DFT results

Compound; Space group; System; Method; Remark; Result
gas-phase dissociative ionization e⁻ + Zr(NHMe)(OMe)3 → Zr(OMe)3 + NHMe⁺ (rearranged) + 2 e⁻; -; -; PBE0-D3(BJ)//ωB97X-D3(BJ); not checked against measurements; thermochemical reaction threshold ΔE(0 K) 9.82 eV
Ti(NH3)F4(ads) → Ti(NH3)F3(ads) + F(ads) on TiN(100) with mixed N/Ti termination; -; -; optB88-vdW//rev-vdW-DF2; the same calculation in rev-vdW-DF2 missed its lab check; reaction barrier measured from the adsorbed reactant 1.48 eV
interstitial N2 molecule in a-InGaO with In:Ga = 1:5; -; at a site beside a void where it rests at charge 0 as an N2 molecule, with N bonded to no metal, and N bonded to no metal, Fermi level at the conduction band minimum, against N2 gas; HSE06 (relaxed in HSE06); "a learned potential made the glass; not checked against measurements; without dispersion; one site in one model"; ΔEf (charge 0) 1.54 eV
the reaction Ru(EtCp)2* → Ru(EtCp)* + (EtCp)* on Ru(0001); -; -; rev-vdW-DF2; "this method missed its lab check; the path may rise further; only an estimate, as no saddle converged"; "reaction barrier measured from the adsorbed reactant 1.65 eV; energy of the activated complex relative to the reactant in the gas phase 0.20 eV"
bare Si(100)-p(2×2) surface with asymmetric dimers; -; one impact of a neutral 50 eV Ar atom, incident at 55° from the normal, on a line that passes 0.80 Å from Si at the top and 1.31 Å from Si 1.4 Å below the top, slab at 0 K, depths below the host's highest atom, negative above it; r2SCAN molecular dynamics; one trajectory, not a mean; lattice kinetic energy of the slab at time 154.4 fs 6.78 eV
gas-phase abstraction Mo(N(CH3)2)4 + H → Mo(CH3NCH2)(N(CH3)2)3 + H2; -; -; ωB97X-D3(BJ); -; "activation entropy ΔS‡ at 298 K and 1 bar for the doublet pathway from isolated reactants -118.1 J/(mol K); ZPE contribution to ΔH‡ relative to the separated reactants on the doublet surface 17.2 kJ mol⁻¹"
hydroxylated monoclinic HfO2(-111), with 2.3 terminal OH and 2.3 bridging OH per nm²; -; "O atom (in C2H3O2; bonded to C, and to Hf of the surface; one of 2 alike) of reacted acetic acid (split into C2H3O2 (on Hf) and H (on O)), coverage 0.76 per nm²"; PBEsol ΔSCF on r2SCAN+rVV10 geometries; "its lab check passed, but had no case like this; other products may be lower"; "BE(O 1s) relative to E_vac of the surface prior to adsorption (single-line experimental calibration) 537.24 eV; ΔEB(O 1s) relative to the substrate line 1.90 eV"
NiSi; Pnma; free-standing (010) nanofilm (thickness 1.17 nm), 7 atomic layers, with 3.5 N atoms/nm² adsorbed in an ordered layer on the top face, 300 K, current along [001]; DFT (r2SCAN); not checked against measurements; "ballistic conductance per unit width 4.50 G₀/nm; conductance per unit cross-section in the ballistic limit 0.298 ×10¹⁵ S/m²; ballistic G/A as a fraction of the bulk value 0.594; σ/σ_bulk in the constant relaxation time approximation with τ = τ_bulk 0.294; ballistic conductance normalized to the clean-film value in the same crystallographic direction 0.669"
cleavage of the Ge–O bond by HCl in water for the Ge(OH)2F-OGe(OH)3 cluster model of GeO2; -; 3 further explicit waters, etchant at 1 mol/L, its parts already together, associative path; ωB97M-V/SMD//B3LYP-D4; this method missed its lab check; "gas-phase ΔEel part of the activation Gibbs energy at 25 °C -140.9 kJ mol⁻¹; continuum solvation contribution to the Gibbs energy of activation at 25 °C 94.8 kJ mol⁻¹; ΔZPE‡ at 25 °C 13.9 kJ mol⁻¹; thermal enthalpy contribution to the Gibbs free energy of activation at 25 °C -1.2 kJ mol⁻¹; entropic contribution (−TΔS‡) to the Gibbs free energy of activation at 25 °C 59.0 kJ mol⁻¹"
gaseous MoO2Cl(NEt2); -; name: chloro(diethylamido)dioxomolybdenum; binary-encounter-Bethe (BEB) theory on Hartree-Fock orbitals with an ωB97M-V threshold; "not checked against measurements; Hartree-Fock's electronic state may differ from DFT's"; "electron-impact ionization rate constant (Maxwellian EEDF, Te = 2 eV) 2.6e-16 m³/s; electron-impact ionization rate constant (Maxwellian EEDF, Te = 3 eV) 2.5e-15 m³/s; electron-impact ionization rate constant (Maxwellian EEDF, Te = 5 eV) 2e-14 m³/s; electron-impact ionization rate constant (Maxwellian EEDF, Te = 10 eV) 1.2e-13 m³/s"
Si3Ti5; P63/mcm; Ti_Si–V_Si defect complex; DFT (r2SCAN); "this method missed its lab check on diffusion in compounds; a lower path may exist; uses lower magnetic states in which it wasn't relaxed"; "basal-plane migration energy 3.47 eV; activation energy for diffusion in the basal plane (formation + migration), stoichiometric crystal at 300 °C 6.93 eV; migration energy in the basal plane, referenced to the lowest-energy metastable state on the migration path 3.42 eV"
amorphous InGaZnO4 quenched at 270 K/ps; -; "O atom (of a hydroxyl; neighbours In at 2.10 Å (which has 6 O), In at 2.13 Å (5 O); H at 0.977 Å; 0.98 Å from the defect) at an O vacancy holding two H (charge +2; as one H on metal and a hydroxyl; the missing O was bonded to 3 Zn; nearest metals Zn at 1.8 Å, Zn at 2.2 Å, Zn at 2.5 Å, Zn at 3.2 Å and In at 3.7 Å)"; HSE06 on r2SCAN geometries; "such values missed their lab check; a learned potential made the glass; the sign means little, as η is near 1"; "¹⁷O QCC (C_Q) 6.23 MHz; EFG asymmetry parameter η 0.88"
SiPh(OMe)3 adsorbed on α-cristobalite SiO2(101) with 4.9 single silanols per nm²; -; coverage 0.61 per nm², intact; RPBE-D3//r2SCAN+rVV10; the same calculation in r2SCAN+rVV10 missed its lab check; adsorption energy, defined as E(adsorbate/surface) − E(surface) − E(free adsorbate) -0.97 eV
amorphous ternary oxide containing indium and zinc in a mole ratio of 1 to 1; -; "H atom (of a hydroxyl; nearest O at 1.040 and 1.45 Å; its O has In at 2.12 Å (which has 5 O), In at 2.16 Å (5 O), Zn at 2.46 Å (5 O)) at interstitial H (charge +1; as a hydroxyl; nearest metals Zn at 2.4 Å, In at 2.5 Å, Zn at 2.6 Å, In at 2.7 Å and Zn at 2.7 Å)"; DFT (r2SCAN); "such values missed their lab check, which had only other elements; a learned potential made the glass; includes a lasting rearrangement of the glass"; "²H NMR quadrupolar coupling parameter C_Q 0.119 MHz; EFG asymmetry parameter η 0.12"
MoO2Cl adsorbed on Mo/N-terminated β-Mo2N(001); -; -; RPBE//rev-vdW-DF2; the same calculation in rev-vdW-DF2 missed its lab check on binding energies; "harmonic free energy of adsorption at 10 Pa and 200 °C -2.33 eV; harmonic free energy of adsorption at 10 Pa and 300 °C -2.02 eV; harmonic free energy of adsorption at 10 Pa and 400 °C -1.72 eV"
clean Cu(111) surface; -; "MoCl5 adsorbed on a full inhibitor layer of butanethiol (bound by BuSH → C4H9S* + ½ H2; 6.1 per nm²), 1.48 nm² cell"; r2SCAN+rVV10; "not checked against measurements; the adsorbed precursor is ionized, so this holds only at about one per cell"; non-dissociative adsorption energy (negative if bound) -1.27 eV
bare (10-10) face of AlN; -; "surface Al atom (bonded to 3 N, and to O of the adsorbate; 0.1 Å below the adsorbate-free surface's top heavy atom) beside intact adsorbed MeOH, coverage 1.08 per nm²"; HSE06 ΔSCF on r2SCAN+rVV10 geometries; "its lab check passed, but had no case like this; its calibration, in a metal, may not carry over; at best metastable, as a reacted form is lower"; BE(Al 2p3/2) relative to E_vac of the surface prior to adsorption (single-line experimental calibration) 78.08 eV
a-Si3N4; -; reaction Si-N + H2S → Si-SH + H-N of one molecule with one Si-N bond, at one 1.81 Å bond picked as typical, with the attacked Si bonded to 4 N, and the leaving N to 3 Si at angles of 114° and 125° to the bond; r2SCAN+rVV10; "not checked against measurements; a learned potential made the glass; other bonds change too"; initial-state energy (molecule next to the bond) referenced to the free gas and the bare glass 3.85 eV
the reaction AlH(CH3)Cl* → Al(CH3)Cl* + H* on Al-terminated Al3Ta(110); -; -; RPBE//rev-vdW-DF2; this method puts whole depositions too far uphill; reaction energy E_rxn, non-interacting separate adsorbates 0.61 eV
gaseous PF2Br; -; name: bromodifluorophosphine; binary-encounter-Bethe (BEB) theory on Hartree-Fock orbitals with an ωB97M-V threshold; not checked against measurements; "peak value of the total electron ionisation cross-section Q_ion 8.02 Å²; peak position of the electron-impact ionization cross section 82 eV"
GaP; -; V_P center, charge 0, spin 1/2, about Cs symmetry, nucleus: P with 4 Ga at 2.35 to 2.37 Å, 2.35 Å from the atom with the most spin, mean of 2 alike; DD-PBE0 on HSE06 geometries; "this charge is never the stable one; the isotropic part lacks core polarization"; "³¹P Fermi contact hyperfine constant 75.1 MHz; b(³¹P) (A∥ = a + 2b) 12.0 MHz"
gaseous N2F2; -; name: difluorodiazene; PBE0-D3(BJ)//ωB97X-D3(BJ); -; "vertical ionization potential 13.74 eV; adiabatic IE 12.37 eV"
gaseous pentakis(dimethylamido)niobium (Nb(NMe2)5); -; "C atom (bonded to 3 H and N; one of 10 alike), isolated molecule"; HSE06 ΔSCF on r2SCAN+rVV10 geometries; its lab check passed, but lacked some of these elements; "C 1s XPS binding energy on the vacuum scale with single-line experimental calibration 290.59 eV; ΔEB(C 1s) relative to C bound to 4 H in CH4(g) -0.25 eV"
aqueous-phase conversion of [B(OH)4]⁻ to [B(H3SiO4)(OH)3]⁻ by H4SiO4 with release of H2O; -; ligand, in any protonation state: silicate; LC-ωPBE-D3(BJ)/SMD//B3LYP-D4 with no outer waters; not checked against measurements, and ωB97M-V/SMD's mean absolute error on binding constants is 8.1 log units; log K at 25 °C 2.0
amorphous ternary oxide containing indium and zinc in a mole ratio of 1 to 2; -; "O atom (bonded to 2 In and 2 Zn; 3.73 Å from the defect) at an O vacancy (charge 0; the missing O was bonded to 2 In and 2 Zn; nearest metals In at 2.0 Å, Zn at 2.0 Å, Zn at 2.1 Å, In at 2.4 Å and Zn at 3.4 Å)"; HSE06 on r2SCAN geometries; "such values missed their lab check; a learned potential made the glass; it may ionize in a larger cell"; ¹⁷O QCC (C_Q) -3.71 MHz
isolated neutral Li–Au diatomic system; -; lowest electronic state found, spin-unrestricted; scalar-relativistic r2SCAN; -; "⟨S²⟩ value at R = 0.125 Å 2.00; ⟨S²⟩ value at R = 0.15 Å 2.00; ⟨S²⟩ value at R = 0.2 Å 2.00; ⟨S²⟩ value at R = 0.25 Å 2.00; ⟨S²⟩ value at R = 0.3 Å 2.00; ⟨S²⟩ value at R = 0.35 Å 0.00"
gas-phase reaction Ga(OMe)3 + NH3 → Ga(NH2)(OMe)2 + MeOH; -; -; ωB97M(2)//PBE0-D3(BJ); "not checked against measurements; the saddle lies below the separated products; the reactants first form a complex; the barrier from the reactants' complex may be much higher"; HTS − ΣH(separated reactants) at 298 K, one step -21.9 kJ mol⁻¹
S_Se in free-standing monolayer 1T-ZrSe2; -; -; r2SCAN+rVV10; -; ground-state charge for electron chemical potential at midgap 0.00 e
β-Ga2O3; C2/m; C_O center, on the O site with 3 Ga neighbours at a mean 1.91 Å, net spin 1 μB at charge +3 and 0 μB at charge +2, in a metastable form at charge +2; HISS; "it has rearranged away from the named sites; one charge is never the lowest (negative U); this method missed its lab check"; "(2+/3+) charge transition level above the VBM 3.22 eV; (2+/3+) charge transition level below the CBM 2.17 eV"
gaseous MoCl4(OMe)⁺; -; singlet, cation of: tetrachloro(methoxo)molybdenum; ωB97X-D3(BJ); -; "shortest Mo–Cl bond length (central atom to ligand) 2.180 Å; longest Mo(center)–Cl(ligand) distance 2.232 Å; molybdenum–oxygen distance 1.771 Å; narrowest Cl–Mo–Cl angle 85 deg; widest angle at molybdenum between two Mo–Cl bonds 123 deg; smallest ∠(Cl–Mo–O) 84 deg"
3C-SiC; F-43m; interstitial N, in its lowest form at each charge; hybrid DFT (HSE06); not checked against measurements; "minimum eigenvalue of the elastic dipole tensor P(q = +2), electron chemical potential at the VBM (positive for a defect that expands the host) 10.1 eV; intermediate principal component of the defect elastic dipole in charge state +2, Fermi energy at the valence-band maximum, positive for a defect that expands the host 12.1 eV; largest eigenvalue of the defect force-dipole tensor at charge +2, with the Fermi level at the valence band edge (positive when the defect expands the lattice) 21.8 eV"
cubic Y2O3; Ia-3; Al on Y's site next to Si on Y's site, charge -1, C1 symmetry; PBEsol at r2SCAN's lattice; the structure may be metastable in r2SCAN; "defect bond length d_Si-O (shortest) 1.744 Å; interatomic distance d_Al–O from the defect Al, averaged over 3 adjacent O atoms 1.836 Å"